r2SCAN predicts that germanium impurity diffusion along the Σ7 [-111](321) STGB of FCC gold (remark: this method missed its lab check) has a segregation energy, E_seg, with respect to the most stable bulk site in Au (negative for attraction) of -0.59 eV.